Calculated properties

Calculations on Ag3SbS4 (Pmn2_1) with r2SCAN yield a formation enthalpy of -0.18 eV per atom.